Calculated properties

isotropic Eliashberg theory in r2SCAN predicts that TaCaN2 (#166) has a superconducting temperature by isotropic Eliashberg theory in r2SCAN of 16.4 K.
r2SCAN+rVV10 with independent particles and HSE06's gap, where absorption reaches 1 per μm predicts that Au2NaK3As2 (#11) (gap: HSE06, wavelength: 1550, thickness: 500) has a photon energy at which absorption reaches 1 per μm of 1.75 eV.
PBEsol, fully quasi-harmonic predicts that TaHf3HoC5 (#160) has a mean linear thermal expansion at 300 K in the full quasi-harmonic approximation by PBEsol of 6.4 10⁻⁶/K.
r2SCAN+rVV10 gives Ga2Cu2Te3S (#7) a density of 5.76 g/cm³, an energy above competing phases of 32 meV/atom and a cohesive energy of 3.50 eV/atom.
r²SCAN predicts that Tl2Ca (#194) has a formation energy of -0.37 eV per atom.
r²SCAN predicts that Cu4NaSb2 (#166) has a calculated band gap of 0.00 eV.
PBEsol, for the best-conducting or the mean polarisation predicts that TaBeB (P-6m2) (wavelength: 633, thickness: 10) has an energy of the lowest plasmon for the best-conducting or the mean polarisation of 22.18 eV.
r2SCAN+rVV10 predicts that ZnLiSi (#187) has a highest plasma frequency of any direction of 4.68 eV and a difference between the highest and the lowest plasma frequency of 1.90 eV.